{"formula": "reaction ZrBr4* + SiH3* → ZrBr3* + SiH3Br* on Si-terminated ZrSi2(021) (axes c < a < b)", "xc": "optB88-vdW//rev-vdW-DF2", "remark": "the same calculation in rev-vdW-DF2 missed its lab check; the saddle is only one stage's, and another may be higher; a lower path, on which other bonds change too, may exist; the barrier may be too low, as DFT didn't follow the whole path; DFT didn't follow the whole path", "activation barrier from the separately adsorbed reactants [eV]": 1.51}